## SiO2 on biaxially strained Si0.75Ge0.25(001) (in-plane lattice constant of Si), Si dangling bond (backed by two Si and one Ge, a model of the Pb1 centre) with As in place of the Si near the interface, depth in Si0.75Ge0.25 = 1.0 Å, relative to interface 1
HISS results
remark: one site in one model; shallow levels aren't counted
sole stable charge state within the Si0.75Ge0.25 band gap: 0.00 e